Computed values

* amorphous InGaZnO4 of low density (5.24 g/cm³), O atom (bonded to 1 In and 2 Ga; 3.31 Å from the defect) at an O vacancy holding two H (charge 0; as two H on metals; the missing O was bonded to 2 Ga and 1 Zn; nearest metals Ga at 1.9 Å, Zn at 2.1 Å, Ga at 2.2 Å, In at 3.4 Å and Ga at 3.7 Å): HSE06 on r²SCAN geometries (remark: such values missed their lab check; a learned potential made the glass) nuclear quadrupole coupling constant C_Q of ¹⁷O 6.07 MHz